Calculated properties

At the HSE06 level, a palladium atom occupying an aluminum lattice site (PdAl) in AlN (charge state -1, S = 1, approximately Cs symmetry) shows an integrated spin density summed over all Al sites of 0.07 electrons, an integrated spin density summed over all N sites of 0.76 electrons and an integrated spin density summed over all Pd sites of 1.17 electrons. According to HSE06, a defect pair of a magnesium atom occupying an aluminum lattice site and a gallium atom occupying an aluminum lattice site (MgAl–GaAl) in sapphire (Al2O3) (spin-3/2 center with charge +2 and roughly C1 symmetry) has an integrated spin density summed over all Al sites of -0.06 electrons, an integrated spin density summed over all Ga sites of 0.00 electrons, an integrated spin density summed over all Mg sites of 0.00 electrons and an integrated spin density summed over all O sites of 3.06 electrons.